Calculated properties

[r2SCAN+rVV10] polar Pca2₁ HfO2 containing Ba on 3.12% of cation sites together with compensating O-site vacancies on 1.56% of O sites, clamped to the polar phase's (111) plane at +3% biaxial strain, in its own lowest orientation, one quasi-random Hf31BaO63 cell: Ba effective coordination number = 7.0, d_mean(Ba), bond length = 2.613 Å, Hf effective coordination number = 6.4, d_mean(Hf), bond length = 2.135 Å, O effective coordination number = 3.2, d_mean(O), bond length = 2.137 Å
[r2SCAN+rVV10] Hf0.5Zr0.5O2 in the tetragonal P42/nmc structure with Ba replacing 3.12% of the cations, charge-balanced by vacancies on 1.56% of the O sites, clamped to the polar phase's (111) plane at -1% biaxial strain, in its own lowest orientation, one quasi-random Zr16Hf15BaO63 cell (remark: the tetragonal cell is distorted, and is tetragonal only on average): Ba effective coordination number = 8.4, d_mean(Ba), bond length = 2.623 Å, Hf effective coordination number = 6.6, d_mean(Hf), bond length = 2.124 Å, Zr effective coordination number = 6.9, d_mean(Zr), bond length = 2.159 Å
[r2SCAN+rVV10] polar Pca2₁ ZrO2 containing Ba on 3.12% of cation sites together with compensating O-site vacancies on 1.56% of O sites, clamped to the polar phase's (001) plane at -2% biaxial strain, in its own lowest orientation, one quasi-random Zr31BaO63 cell: Ba effective coordination number = 6.8, d_mean(Ba), bond length = 2.602 Å, Zr effective coordination number = 6.6, d_mean(Zr), bond length = 2.142 Å, O effective coordination number = 3.3, d_mean(O), bond length = 2.141 Å